Computed values

formula & symmetry & functional & result \\
\hline
La3ReO8 & Cmcm & r2SCAN & mean La Bader volume 18.2 Å³; mean Re Bader volume 8.6 Å³; mean O Bader volume 13.2 Å³ \\
Be17Os3 & #204 & r2SCAN & mean Os Bader volume 44.7 Å³; mean Be Bader volume 2.5 Å³ \\
Tl6GdLa & #123 & r2SCAN & mean La Bader volume 24.1 Å³; mean Gd Bader volume 20.5 Å³; mean Tl Bader volume 29.6 Å³ \\
Ba6Mg15In8 & Fm-3m & r2SCAN & mean Ba Bader volume 34.6 Å³; mean Mg Bader volume 19.8 Å³; mean In Bader volume 47.9 Å³ \\